At the r²SCAN+rVV10 level, an unsupported (111) thin film of fluorite-structured CeO2 (Fm-3m) with 5 cation layers (per face and per 51 Å² cell: 1 O exchanged, each for 2 F) (remark: not checked against measurements) shows a surface stress along the cell's 7.67 Å edge (positive if tensile) of 1.36 N/m, a surface stress perpendicular to the cell's 7.67 Å edge (positive if tensile) of 1.37 N/m and a magnitude of the shear surface stress along the cell's 7.67 Å edge of 0.00 N/m.